Calculated properties

At the transition-state theory on ωB97M-V//r2SCAN+rVV10 level, bis(tert-butylimido)bis(dimethylamido)molybdenum adsorbed on a-HfO₂ (6.7 OH/nm²) (supercell area 2.39 nm², p_gas = 10 Pa) (remark: not checked against measurements; one patch of a glass that a learned potential made) shows a log10 of the equilibrium fractional coverage by the intact molecule, ignoring reactions (250 °C) of -2.7.